Q: What does HSE06 ΔSCF on r2SCAN+rVV10 geometries give for a surface Zn atom (bonded to 3 O, and to N of the adsorbate; 1.6 Å below the adsorbate-free surface's top heavy atom) beside reacted SiH(NMe2)3 (split into C6H18N3Si (on O and Zn) and H (on Ga)) on bare amorphous InGaZnO4 (coverage 0.86 per nm²) (remark: its lab check passed, but had no case like this; one small patch, and a learned potential made the glass; its calibration, in a metal, may not carry over; other products may be lower)?
A: The Zn 2p3/2 binding energy (referenced to the vacuum level of the adsorbate-free surface, calibrated to one measured line) is 1027.39 eV.

Q: What does HSE06 ΔSCF on r2SCAN+rVV10 geometries give for a surface Zn atom (bonded to 4 O; 1.3 Å below the adsorbate-free surface's top heavy atom; one of 3 alike) beside the adsorbed product of the step O-ZnEt* + O3 → O-Zn(CH2CH2-OOOH)* (earlier: ZnEt2 binds at O-H and loses Et as C2H6) on hydroxylated wz-ZnO(0001) (5.6 μ-OH nm⁻²) (adsorbate coverage of 0.92 per nm²) (remark: its lab check passed, but had no case like this; the slab has an unscreened polarization field; the slab's own field lowers the top's lines by roughly 0.2 eV against the substrate's; its calibration, in a metal, may not carry over; the product may have lower forms)?
A: The Zn 2p3/2 binding energy (referenced to the vacuum level of the adsorbate-free surface, calibrated to one measured line) is 1024.44 eV.